Computed values

Compound & Symmetry & Case & lab value & Method & Remark & Surface energy per unit area [J m-2] \\
\hline
(001) Ru2Si surface & Pnma, orthorhombic & 14.8 Å film & - & PET-OMAD-S (machine-learned potential) & - & 2.54 \\
CdGePAs & R3m & (11-20) surface, 10.2 Å film & - & MACE-MPA-0 (machine-learned potential) & - & 0.11 \\
(11-20) WC-type WN surface & - & 14.4 Å film & - & WC & doubtful: it includes the strain energy of another functional's geometry & 2.03 \\
bromargyrite (AgBr) & - & (001) face, 5.8 Å film & - & PBE+D3(BJ) & - & 0.31 \\
(001) cubic NbC surface & - & 4.5 Å film & NbC (Fm-3m): mean surface energy 2.35 J/m² & PBE & - & 1.54 \\
(11-20) ordered Mg0.5Zn0.5O surface & R3m, rhombohedral & 8.0 Å film & - & MACE-MPA-0 (machine-learned potential) & - & 1.15 \\
(11-20) In3PAs2 surface & P3m1, trigonal & 4.3 Å film & - & PBE & - & 0.38 \\
(100) Cu2Zn surface & C2/m, monoclinic & 11.8 Å film & - & PET-MAD-S 1.6 (machine-learned potential) & - & 1.62 \\
(101) Na2Zn surface & I4/mcm, tetragonal & 4.5 Å film & - & PBE & - & 0.28 \\
(100) PtPdSi surface & I-4m2, tetragonal & 12.1 Å film & - & MACE-MPA-0 (machine-learned potential) & doubtful & 1.29 \\
(010) FeNiSi2 surface & Pmn21, orthorhombic & 15.9 Å film & - & MACE-MPA-0 (machine-learned potential) & - & 2.42 \\
(11-20) GaAlNAs surface & R3m, rhombohedral & 3.6 Å film & - & PET-OMAD-S (machine-learned potential) & - & 0.30 \\
(010) Sr3As4 surface & Fdd2, orthorhombic & 13.3 Å film & - & SevenNet-l3i5 (machine-learned potential) & - & 0.43 \\
(001) Nb4N5 surface & I4/m, tetragonal & 8.6 Å film & - & PBE & - & 1.30 \\
(110) HfGeTe4 surface & Cmc21, orthorhombic & 7.7 Å film & - & PBE & - & 0.49 \\
(0001) α-quartz-type CO2 surface & - & 4.6 Å film & - & PET-MAD-S 1.6 (machine-learned potential) & - & -0.90 \\